{"formula": "tetragonal Al₂O₉Sr₄Tl", "sg": "I4/mmm", "xc": "DFT-r2SCAN", "O 2p electron count per atom (filled states)": 5.2, "EF-referenced center of mass of the occupied O 2p partial DOS [eV]": -1.84}
{"formula": "C30H26Cu3N4O10", "sg": "P-1", "xc": "r²SCAN+rVV10", "C 2p electron count per atom (filled states)": 2.7, "occupied C 2p band center relative to the valence band maximum [eV]": -5.84, "O 2p electron count per atom (filled states)": 4.7, "occupied O 2p band center relative to the valence band maximum [eV]": -5.10}
{"formula": "orthorhombic La₃Rh₄Sn₄", "sg": "Immm", "xc": "DFT-r2SCAN", "Sn 5s electron count per atom (filled states)": 1.3, "EF-referenced center of mass of the occupied Sn 5s partial DOS [eV]": -7.82, "Sn 5p electron count per atom (filled states)": 2.6, "EF-referenced center of mass of the occupied Sn 5p partial DOS [eV]": -3.05}
{"formula": "monoclinic La₂PuSr₃Te₆", "sg": "C2/m", "xc": "r²SCAN+rVV10", "La 5d electron count per atom (filled states)": 2.2, "La 4f electron count per atom (filled states)": 0.2, "EF-referenced center of mass of the occupied La 4f partial DOS [eV]": -2.53, "Pu 6d electron count per atom (filled states)": 2.0, "Pu 5f electron count per atom (filled states)": 5.7, "EF-referenced center of mass of the occupied Pu 5f partial DOS [eV]": -0.68}
{"formula": "Rb2YbMgBi2", "sg": "P-4m2", "xc": "r²SCAN+rVV10", "Rb 4p electron count per atom (filled states)": 6.0, "occupied Rb 4p band center relative to the valence band maximum [eV]": -13.10, "Yb 5d electron count per atom (filled states)": 1.8, "Yb 4f electron count per atom (filled states)": 13.9, "occupied Yb 4f band center relative to the valence band maximum [eV]": -0.05, "Bi 6s electron count per atom (filled states)": 1.7}
{"formula": "orthorhombic GeMn₈", "sg": "Fmmm", "xc": "DFT-r2SCAN", "Mn 3d electron count per atom (filled states)": 5.6, "EF-referenced center of mass of the occupied Mn 3d partial DOS [eV]": -3.53, "Ge 4s electron count per atom (filled states)": 1.6, "EF-referenced center of mass of the occupied Ge 4s partial DOS [eV]": -9.38, "Ge 4p electron count per atom (filled states)": 3.7, "EF-referenced center of mass of the occupied Ge 4p partial DOS [eV]": -3.88}
{"formula": "tetragonal Pd₃SrTe", "sg": "I4mm", "xc": "DFT-r2SCAN", "Pd 4d electron count per atom (filled states)": 9.4, "EF-referenced center of mass of the occupied Pd 4d partial DOS [eV]": -2.67, "Te 5s electron count per atom (filled states)": 1.7, "EF-referenced center of mass of the occupied Te 5s partial DOS [eV]": -12.68, "Te 5p electron count per atom (filled states)": 4.4, "EF-referenced center of mass of the occupied Te 5p partial DOS [eV]": -4.41}
{"formula": "hexagonal Ir₂Sn₃Ti₃", "sg": "P6̄2m", "xc": "DFT-r2SCAN", "Sn 5p electron count per atom (filled states)": 2.9, "EF-referenced center of mass of the occupied Sn 5p partial DOS [eV]": -3.78}
{"formula": "La3AgIn3Ge2", "sg": "P-62m", "xc": "DFT-r2SCAN", "Ge 4p electron count per atom (filled states)": 2.8, "EF-referenced center of mass of the occupied Ge 4p partial DOS [eV]": -2.32}
{"formula": "orthorhombic CuKPaS₃", "sg": "Cmcm", "xc": "DFT-r2SCAN", "K 3p electron count per atom (filled states)": 6.0, "occupied K 3p band center relative to the valence band maximum [eV]": -14.93, "Cu 3d electron count per atom (filled states)": 9.7, "occupied Cu 3d band center relative to the valence band maximum [eV]": -3.05, "Pa 6d electron count per atom (filled states)": 2.5, "Pa 5f electron count per atom (filled states)": 1.9}
{"formula": "C12H36Cl3CrO6S6", "sg": "R-3", "xc": "r²SCAN+rVV10", "O 2p electron count per atom (filled states)": 4.8, "occupied O 2p band center relative to the valence band maximum [eV]": -4.00, "S 3p electron count per atom (filled states)": 2.7, "occupied S 3p band center relative to the valence band maximum [eV]": -4.84, "Cl 3p electron count per atom (filled states)": 5.8, "occupied Cl 3p band center relative to the valence band maximum [eV]": -0.44}
{"formula": "orthorhombic Cu₄Ge₄ScY₂", "sg": "Immm", "xc": "DFT-r2SCAN", "Ge 4s electron count per atom (filled states)": 1.4, "EF-referenced center of mass of the occupied Ge 4s partial DOS [eV]": -9.05, "Ge 4p electron count per atom (filled states)": 3.3, "EF-referenced center of mass of the occupied Ge 4p partial DOS [eV]": -3.02}
{"formula": "tetragonal Al₂GaSc₃", "sg": "P4/mmm", "xc": "DFT-r2SCAN", "Al 3p electron count per atom (filled states)": 2.4, "EF-referenced center of mass of the occupied Al 3p partial DOS [eV]": -2.79}
{"formula": "orthorhombic Au₃PtZn₈", "sg": "Fmmm", "xc": "DFT-r2SCAN", "Pt 5d electron count per atom (filled states)": 9.4, "EF-referenced center of mass of the occupied Pt 5d partial DOS [eV]": -3.29, "Au 5d electron count per atom (filled states)": 9.8, "EF-referenced center of mass of the occupied Au 5d partial DOS [eV]": -5.10, "Zn 3d electron count per atom (filled states)": 10, "EF-referenced center of mass of the occupied Zn 3d partial DOS [eV]": -7.43}
{"formula": "rhombohedral Co₃Ge₂Zr₂", "sg": "R3m", "xc": "DFT-r2SCAN", "Zr 4d electron count per atom (filled states)": 3.2, "EF-referenced center of mass of the occupied Zr 4d partial DOS [eV]": -2.70, "Co 3d electron count per atom (filled states)": 7.9, "EF-referenced center of mass of the occupied Co 3d partial DOS [eV]": -1.99, "Ge 4s electron count per atom (filled states)": 1.4, "EF-referenced center of mass of the occupied Ge 4s partial DOS [eV]": -9.50}
{"formula": "orthorhombic Ca₄GeIn₃", "sg": "Pmm2", "xc": "DFT-r2SCAN", "In 5s electron count per atom (filled states)": 1.4, "EF-referenced center of mass of the occupied In 5s partial DOS [eV]": -5.27, "In 5p electron count per atom (filled states)": 2.8, "EF-referenced center of mass of the occupied In 5p partial DOS [eV]": -1.58, "Ge 4s electron count per atom (filled states)": 1.6, "EF-referenced center of mass of the occupied Ge 4s partial DOS [eV]": -7.95}